Computed values

formula & space group & system & functional & remark & result \\
\hline
TiN(001)/a-ZrO$_2$/TiN(001) MIM structure with 5.2 added oxygen atoms per nm² & - & mean line of the regular O atoms 3 to 5.5 Å from the metal in the amorphous ZrO2 in a stack & PBEsol ΔSCF on r2SCAN geometries & one small model of the interface; the oxide's binding energies are probably too high & oxygen 1s photoelectron binding energy E$_b$ below the Fermi level, calibrated to one experimental reference line 530.13 eV \\
a-Si$_3$N$_4$ & - & one Kr atom, site of lowest insertion energy in one supercell, nearest atom of the unperturbed glass 2.24 Å from its center, tightest contact Kr–N 2.58 Å & r2SCAN+rVV10 & not checked against measurements; a learned potential made the glass & solution energy E$_{sol}$ (gas-phase reference, negative = bound) 3.59 eV; ZPE term in the dissolution energy 0.03 eV \\
amorphous Ga$_2$O$_3$ & - & Ga atom (bonded to 5 O; 3.96 Å from the defect) at an O vacancy (charge 0; the missing O was bonded to 3 Ga; nearest metals Ga at 1.4 Å, Ga at 1.5 Å, Ga at 2.3 Å, Ga at 3.2 Å and Ga at 3.6 Å) & r²SCAN & such values missed their lab check; a learned potential made the glass & ⁷¹Ga quadrupolar coupling constant C_Q 25.8 MHz; quadrupolar asymmetry parameter η$_Q$ 0.08 \\
W(110)/a-HfO$_2$/W(110) sandwich structure & - & at interface 2 & r²SCAN & one small model of the interface; the same calculation in HSE06 failed its lab check on electron barriers & barrier for holes between the metal Fermi level and the oxide valence band edge 3.30 eV \\
In-Ga-Zn oxide (amorphous, 5:1:6 metal atomic ratio) & - & In atom (bonded to 6 O; 3.83 Å from the defect) at interstitial H (charge -1; as H on metal; nearest metals Zn at 1.7 Å, Zn at 1.8 Å, Zn at 2.7 Å, Zn at 3.1 Å and Zn at 3.2 Å) & HSE06 on r2SCAN geometries & such values missed their lab check, which had only other elements; a learned potential made the glass; usually not the lowest form at this charge & indium-115 quadrupolar coupling C_Q 206 MHz \\
fourth transition state in the aqueous cleavage of the Si-O bond of Si(OH)F2-OSi(OH)3 (a cluster model of SiO2) by HF2⁻ with NH4⁺ & - & 3 further explicit waters, etchant at 1 mol/L, its parts already together, associative path; at this point: Si-O breaks & B3LYP-D4/C-PCM & - & Si(central)–O(leaving) bond length 2.458 angstrom; absolute value of the imaginary frequency 47 cm⁻¹ \\
cubic cobalt disilicide (CoSi$_2$) & Fm$\bar{3}$m & fluorite, sheared on the (111) plane in the [$\bar{1}$$\bar{1}$2] direction, all other stresses relaxed to zero & PBEsol & past the first instability in r2SCAN & shear stress based on instantaneous area at a shear strain γ of 35% 17.7 GPa; shear stress based on instantaneous area at a shear strain γ of 36.8% 17.6 GPa; shear stress based on instantaneous area at a shear strain γ of 38.5% 12.9 GPa \\
Si-doped Σ9 (114)[1$\bar{1}$0] symmetric tilt grain boundary of fcc Ir & - & solute concentration at the boundary of 1 atom/1.25 nm² & RPBE & only its sign in r2SCAN was checked against measurements; the parted cell's thin grains changed as it relaxed & effect of solute on work of separation, per solute atom, Rice-Wang (positive = cohesion-enhancing, negative = embrittling), ground-state solute site on either fracture surface -0.79 eV \\
gaseous SiCl3(OCH2CF3)⁺ & - & doublet, cation of: trichloro(2,2,2-trifluoroethoxy)silane & ωB97X-D3(BJ) & - & E$_{ZPE}$ 1.426 eV \\
hexagonal gallium nitride & - & oxygen dopant on a nitrogen site complexed with a gallium vacancy, charge 0, spin 1, about Cs symmetry, nucleus: Ga with 4 N at 1.92 to 1.95 Å, 1.92 Å from the atom with the most spin, mean of 2 alike, the higher in isotropic coupling's size of 2 such & HSE06 & the ground state is unsure & C$_Q$(⁶⁹Ga) 11.2 MHz; electric field gradient asymmetry parameter 0.24; local spin population from Voronoi analysis -0.005 electrons; integrated s spin density inside the atomic PAW sphere -0.006 electrons; integrated p spin density inside the atomic PAW sphere -0.011 electrons; d-orbital spin population in the atom's PAW sphere 0.009 electrons \\
SiF$_2$CH$_3$/Ru(0001) & - & - & r2SCAN+rVV10//rev-vdW-DF2 & the same calculation in rev-vdW-DF2 missed its lab check & reaction energy of formation from gaseous CH$_4$, SiH$_4$, HF and H$_2$ -3.92 eV \\
solid molybdenum formation via MoOCl$_3$(g) + 3/2 H$_2$O(g) → Mo(s) + 5/4 O$_2$(g) + 3 HCl(g) & - & - & RPBE//rev-vdW-DF2 & this method missed its lab check, putting depositions too far uphill & ΔE$_{el}$ for the reaction 6.55 eV; reaction free energy at 200 °C with each gas at 1 bar 5.39 eV; reaction free energy at 300 °C with each gas at 1 bar 5.20 eV; reaction free energy at 400 °C with each gas at 1 bar 5.02 eV \\
gas-phase dissociative ionization e⁻ + AlMe2(OH2) → AlMe(OH2)⁺ + CH3 + 2 e⁻ & - & - & r2SCAN-D4//ωB97X-D3(BJ) & not checked against measurements & thermochemical threshold at 0 K 8.52 eV \\
V_O with 2 added Cl near the a-Al$_2$O$_3$/a-InGaZnO$_4$ interface & - & in the amorphous InGaZnO$_4$, 0.2 Å away from interface 1 & r²SCAN & one site in one model; the glass itself may hold the carrier; the same calculation in HSE06 missed its lab check & (+2/0) charge transition level above the a-InGaZnO$_4$ VBM 0.50 eV \\
[In(H$_2$O)$_6$]3+ + C$_2$H$_4$NO$_2$- = [In(C$_2$H$_4$NO$_2$)(H$_2$O)$_4$]2+ + 2 H$_2$O (aqueous) & - & ligand, in any protonation state: glycinate & DLPNO-CCSD(T)/CBS//B3LYP-D4 plus ωB97M-V/SMD solvation with no outer waters & the same calculation in ωB97M-V/SMD missed its lab check; the method's mean absolute error on like measurements is 9.5 log units & base-10 logarithm of the binding constant K at 25 °C 21.5 \\
gas-phase DEA reaction TeBr$_2$ + e⁻ → TeBr⁻ + Br & - & - & r2SCAN-D4//ωB97X-D3(BJ) & not checked against measurements & thermochemical threshold at 0 K -0.16 eV \\
cubic copper (Cu) & Fm$\bar{3}$m & interstitial H paired with Ta substituting for Cu, separated by 3.21 Å, 3 host atoms adjacent to both, 6 Cu around H, 108-site supercell & RPBE on rescaled r2SCAN geometries & not checked against measurements & binding energy (positive for attraction) -0.127 eV \\
inward diffusion of H at the Si-terminated C54-TiSi2(111) surface & - & axes a < b < c, 1.5 H atoms/nm², from its most stable site on the surface to that up to 2.15 Å deep & BEEF-vdW on rescaled rev-vdW-DF2 geometries & not checked against measurements; the clean surface is partly reconstructed & overall energy barrier without zero-point correction 0.82 eV \\
amorphous WO3 with 4.1 OH per nm² (a model of tungsten's native oxide) & - & reaction O-H* + Ru(dmbd)(CO)3 → O-Ru(CO)3(dmbd·H)* (Ru(dmbd)(CO)3 = tricarbonyl(2,3-dimethylbutadiene)ruthenium), 1.46 nm² cell & r2SCAN+rVV10 & this method missed its lab check on barriers; a lower path may exist; one patch of a glass that a learned potential made & activation barrier relative to the adsorbed state 0.75 eV; transition-state energy relative to the separated reactants -0.09 eV \\
amorphous In-Ga-Zn oxide (In:Ga:Zn = 1:1:4) & - & Zn atom (bonded to 5 O; to 4 O without the defect; 2.57 Å from the defect) at interstitial H (charge +1; as a hydroxyl; nearest metals Zn at 2.3 Å, Zn at 2.4 Å, Zn at 2.5 Å, Zn at 2.6 Å and In at 2.7 Å) & HSE06 on r2SCAN geometries & such values missed their lab check; a learned potential made the glass & ⁶⁷Zn C_Q 20.1 MHz \\
In-Ga-Zn oxide (amorphous, 1:3:6 metal atomic ratio) & - & Ga atom (bonded to 5 O; to 4 O without the defect; 2.36 Å from the defect) at an O vacancy holding two H (charge +2; as one H on metal and a hydroxyl; the missing O was bonded to 1 In, 1 Ga and 1 Zn; nearest metals Ga at 2.1 Å, Zn at 2.5 Å, In at 2.7 Å, Zn at 3.3 Å and Ga at 3.5 Å) & HSE06 on r2SCAN geometries & such values missed their lab check; a learned potential made the glass & ⁷¹Ga quadrupolar coupling constant C_Q 27.2 MHz \\
gaseous GeHEt & - & name: ethylhydridogermanium & ωB97X-D3(BJ) & - & charge on the Ge atom from Hirshfeld population analysis (HPA) 0.23 e; Hirshfeld partial charge on the terminal hydrogen bound to the central germanium -0.11 e; Hirshfeld charge of the ethyl ligand -0.13 e \\
dehydrated a-SiO$_2$ surface carrying free OH groups (1.4 per nm²) alongside strained, exposed Si atoms & - & C atom (bonded to 3 H and S) of intact adsorbed MeSH, surface concentration Γ = 0.69 nm⁻² & r2SCAN ΔSCF on r2SCAN+rVV10 geometries & not checked against measurements; one small patch, and a learned potential made the glass; the surface is metastable, as it has a lower form & core-level C 1s binding-energy shift (relative to C bonded to 3 H and S in gaseous MeSH) 0.61 eV; initial-state part of the C 1s shift (relative to C bonded to 3 H and S in gaseous MeSH) 1.51 eV; final-state (screening) part of the C 1s shift (relative to C bonded to 3 H and S in gaseous MeSH) -0.90 eV \\
TaN(10$\bar{1}$1) surface reaction TaI$_3$* → TaI$_2$* + I* (ε phase, N-terminated slab) & - & - & RPBE//rev-vdW-DF2 & this method puts whole depositions too far uphill & reaction energy with each species adsorbed separately -0.24 eV \\